DFT results

According to LDA, Sn5Ge7 in C2, #5 (remark: doubtful: it includes the strain energy of another functional's geometry) has a formation energy of 0.13 eV per atom.
At the PBEsol level, an isolated sheet of TiSeTe (remark: doubtful) shows a work function of 4.88 eV.